Simulation summary

Formula; Space group; System; Functional; Result
Cd₃Ga₂GeO₈; Cm; -; SevenNet-0 (machine-learned potential); volume per atom 12.7 Å^3/atom
CaIrO3; Cmcm; neutral O vacancy (4-fold site), 30-atom cell, from the pure elements; SevenNet-0 (machine-learned potential); formation energy 3.13 eV